Simulation summary

- CaCu4Tl (F-43m): DFT-HSE06 mean atomic volume 16.4 Å³/atom
- Cd5HgSe4Te2 (P3m1): DFT-r2SCAN mean atomic volume 31.0 Å³/atom